Calculations on yttrium silver fluoride (YAg2F6) (C2/m) with r2SCAN yield an EFG tensor eigenvalue V_zz for Ag of -8.59 ×10²¹ V/m², a η_Q(Ag) of 0.71, an EFG tensor eigenvalue V_zz for Y of -4.59 ×10²¹ V/m² and a η_Q(Y) of 0.05. Calculations on intermetallic Pd2Ag5Ga (Pbam) with r2SCAN yield an EFG tensor eigenvalue V_zz for Pd of 4.16 ×10²¹ V/m², a η_Q(Pd) of 0.58, an absolute value of eQV_zz/h at the palladium nucleus of 66.4 MHz, a highest nuclear quadrupole resonance frequency of palladium of 18.8 MHz, an EFG tensor eigenvalue V_zz for Ga of 7.91 ×10²¹ V/m² and a η_Q(Ga) of 0.52. Calculations on lithium silver platinum chloride (LiAgPtCl6) (P-31c) with r2SCAN yield an EFG tensor eigenvalue V_zz for Li of 0.017 ×10²¹ V/m², a η_Q(Li) of 0.00, an absolute value of eQV_zz/h at the lithium nucleus of 0.017 MHz, a highest nuclear quadrupole resonance frequency of lithium of 0.008 MHz, an EFG tensor eigenvalue V_zz for Ag of -2.23 ×10²¹ V/m² and a η_Q(Ag) of 0.00. With r2SCAN+U, we obtain for Rb2UCl6 (rubidium hexachlorouranate(IV)) (P21/c) an EFG tensor eigenvalue V_zz for Rb of 0.83 ×10²¹ V/m², a η_Q(Rb) of 0.67, an absolute value of eQV_zz/h at the rubidium nucleus of 2.66 MHz and a highest nuclear quadrupole resonance frequency of rubidium of 1.43 MHz. Calculations on ScMg2Ga (P4/mmm) with r2SCAN yield an EFG tensor eigenvalue V_zz for Sc of 1.48 ×10²¹ V/m², a η_Q(Sc) of 0.00, an absolute value of eQV_zz/h at the scandium nucleus of 7.85 MHz, a highest nuclear quadrupole resonance frequency of scandium of 1.68 MHz, an EFG tensor eigenvalue V_zz for Mg of 0.95 ×10²¹ V/m² and a η_Q(Mg) of 0.49. Calculations on intermetallic Hf2NbRh (P4/mmm) with r2SCAN yield an EFG tensor eigenvalue V_zz for Hf of 5.11 ×10²¹ V/m², a η_Q(Hf) of 0.43, an absolute value of eQV_zz/h at the hafnium nucleus of 417 MHz, a highest nuclear quadrupole resonance frequency of hafnium of 87.6 MHz, an EFG tensor eigenvalue V_zz for Nb of -6.36 ×10²¹ V/m² and a η_Q(Nb) of 0.00. Calculations on FeOF (iron oxyfluoride) (Pmn21) with r2SCAN+U yield an EFG tensor eigenvalue V_zz for Fe of 5.34 ×10²¹ V/m², a η_Q(Fe) of 0.01, an EFG tensor eigenvalue V_zz for O of -5.63 ×10²¹ V/m², a η_Q(O) of 0.42, an absolute value of eQV_zz/h at the oxygen nucleus of 3.48 MHz and a highest nuclear quadrupole resonance frequency of oxygen of 1.01 MHz. Calculations on intermetallic Sr2PdGa7 (P-4m2) with r2SCAN yield an EFG tensor eigenvalue V_zz for Sr of -2.07 ×10²¹ V/m², a η_Q(Sr) of 0.32, an absolute value of eQV_zz/h at the strontium nucleus of 15.3 MHz, a highest nuclear quadrupole resonance frequency of strontium of 2.53 MHz, an EFG tensor eigenvalue V_zz for Pd of -1.46 ×10²¹ V/m² and a η_Q(Pd) of 0.00.